Compound & Space group & System & Functional & Remark & Result \\
\hline
4H-carborundum & - & complex formed by a N-on-C substitution and a vacancy on the C sublattice, on the hexagonal site of C and the quasi-cubic site of C, net spin 1 μB at charge +2 and 0 μB at charge +1 & HISS & a lower electronic state was found; the pair isn't bound at some charges; such values missed their lab check & FWHM at 0 K of the luminescence from hole capture by a centre of charge +1 0.43 eV \\
wurtzite aluminium nitride & P63mc & Mo-on-Al substitution, net spin 3 μB at charge 0 and 4 μB at charge -1, in a metastable form at charge 0 & HISS & such values missed their lab check & emission FWHM at 0 K for electron capture in charge state 0 0.51 eV; FWHM at 0 K of the luminescence from hole capture by a centre of charge -1 0.51 eV \\
monoclinic zirconium oxide & P21/c & Zn-on-Zr substitution, net spin 2 μB at charge +2 and 1 μB at charge +1 & HISS & the same atoms are lower as another defect; one charge is never the lowest (negative U); such values missed their lab check & emission FWHM at 0 K for electron capture in charge state +2 0.52 eV \\
A-type lanthanum(III) oxide & - & Co-on-La substitution, net spin 5 μB at charge +1 and 4 μB at charge 0 & DD-r2SCAN & such values missed their lab check & emission FWHM at 0 K for electron capture in charge state +1 0.51 eV \\
β-gallia & C2/m & Au-on-Ga substitution, on the Ga site with 6 O neighbours at a mean 2.00 Å, net spin 1 μB at charge -1 and 0 μB at charge -2 & HSE06 hybrid DFT & it has rearranged away from the named sites; a lower electronic state was found; one vibration describes it poorly; the host also self-traps holes; such values missed their lab check & FWHM at 0 K of the luminescence from hole capture by a centre of charge -2 0.39 eV \\
zinc-blende gallium(III) phosphide & F-43m & Sb-on-Ga substitution, net spin 0 μB at charge +2 and 1 μB at charge +1 & DD-r2SCAN & such values missed their lab check & emission FWHM at 0 K for electron capture in charge state +2 0.20 eV; FWHM at 0 K of the luminescence from hole capture by a centre of charge +1 0.20 eV \\
α-aluminium oxide & R-3c & complex formed by a La-on-Al substitution and a vacancy on the O sublattice, net spin 0 μB at charge +2 and 1 μB at charge +1, in a metastable form at charge +2 & r2SCAN meta-GGA & such values missed their lab check & emission FWHM at 0 K for electron capture in charge state +2 0.68 eV; FWHM at 0 K of the luminescence from hole capture by a centre of charge +1 0.68 eV \\
monoclinic HfO2 & P21/c & Ti on Hf's site next to interstitial Li, net spin 0 μB at charge +1 and 1 μB at charge 0 & HISS & such values missed their lab check & emission FWHM at 0 K for electron capture in charge state +1 0.59 eV \\
cubic boron nitride & - & N antisite on the B site, net spin 1 μB at charge -1 and 0 μB at charge -2, in a metastable form at charge -1 & DD-r2SCAN & such values missed their lab check & FWHM at 0 K of the luminescence from hole capture by a centre of charge -2 0.59 eV \\
wurtzite gallium(III) nitride & - & complex formed by a Be-on-Ga substitution and a Ca-on-Ga substitution, net spin 1 μB at charge -1 and 0 μB at charge -2 & HISS & the pair isn't bound at some charges; such values missed their lab check & emission FWHM at 0 K for electron capture in charge state -1 0.46 eV; FWHM at 0 K of the luminescence from hole capture by a centre of charge -2 0.45 eV \\